Computed values

Task: estimate the DFT (r2SCAN) result for an ordered alloy with Sn on 1 of 32 Si sites in Si (Fd-3m) (neutral Si31Sn cell of symmetry I-43m, in shear on (111) along [11-2], other stresses relaxed).
Answer: Si-Sn bond length (most elongated bond of this type) under a shear strain of 0% 2.539 Å, Si-Sn bond length (most elongated bond of this type) under a shear strain of 1.4% 2.543 Å, Si-Sn bond length (most elongated bond of this type) under a shear strain of 3.5% 2.548 Å, Si-Sn bond length (most elongated bond of this type) under a shear strain of 7% 2.554 Å, Si-Sn bond length (most elongated bond of this type) under a shear strain of 10.5% 2.560 Å and Si-Sn bond length (most elongated bond of this type) under a shear strain of 14% 2.570 Å